| Compound | Method | N(E) within ~0.4 eV of EF [states/eV per atom] |
|---|---|---|
| orthorhombic iron tetraboride | HISS | 0.156 |